First-principles data

| Compound | Space group | System | Functional | Result |
|---|---|---|---|---|
| tetragonal RbYCr2O6 | #123 | uniaxially strained by -1.2% along [100] | GGA-PBE | lattice parameter c 7.444 Å; ρ 5.543 g cm⁻³; ⟨dNN⟩ 2.051 Å; shortest O–neighbor distance in the first coordination shell 1.853 Å; maximum first-shell bond length around oxygen 1.976 Å; mean lateral strain ε_lat 0.361 % |
| ScIn3N4 | Pm-3m | +2.4% uniaxial strain along [111] | PET-MAD-S 1.6 (machine-learned potential) | volume 12.5 Å^3/atom |